formula	symmetry	theory	K$_{0}$ [GPa]
InBN2	I-42d	DFT (PBEsol)	231
ordered Ga$_{0.6}$Al$_{0.4}$As$_{0.4}$Sb$_{0.6}$	#119	DFT (PBEsol)	59